First-principles data

We ran PBEsol on a Si-on-B substitution in a sheet of BAs (1 of 16 replaced) (remark: doubtful: it includes the strain energy of another functional's geometry) and found that its substitution energy is 0.84 eV.
When the (001) surface of HfTa2C3 [Immm] (14.4 Å film) is calculated with PBE, the surface energy is 3.59 J/m2.
When neutral antisite Mo on the Ta sublattice in TaMoSe4 [P-6m2, hexagonal] (24 atoms/cell) is calculated with rev-vdW-DF2 (remark: doubtful), the density of states within about 0.4 eV of the Fermi level is 0.312 states/eV per atom.
When the neutral W vacancy in WRh3 [P6_3/mmc, hexagonal] (+1% biaxial strain in the (0001) plane, 24-atom supercell) is calculated with PBE, the density of states within about 0.4 eV of the Fermi level is 0.892 states/eV per atom.